Simulation summary

Within LDA, Nb2RuCu [Fm-3m] (remark: without LO-TO splitting) is found to have a highest zone-center phonon of 170 cm-1.